First-principles data

Task: estimate the rev-vdW-DF2 result for pseudomorphic Rh on Ni(110) (remark: the same calculation in r2SCAN+rVV10 missed its lab check on wetting; the program warned about an electronic state).
Answer: per-atom energy of added monolayer 3 with the unstrained bulk metal as zero 0.31 eV

Q: What does r2SCAN+rVV10 give for pseudomorphic Co on Ir(110) (remark: this method missed its lab check on wetting; two layers have merged into one denser, buckled layer; the reference is hcp Co, though this method puts fcc lower)?
A: The per-atom energy of added monolayer 3 with the unstrained bulk metal as zero is -0.14 eV.

Task: estimate the r2SCAN+rVV10 result for a fully strained (unrelaxed in-plane) epitaxial Ru layer on Au(110) (remark: this method missed its lab check on wetting; two layers have merged into one denser, buckled layer).
Answer: per-atom energy of added monolayer 3 with the unstrained bulk metal as zero 0.27 eV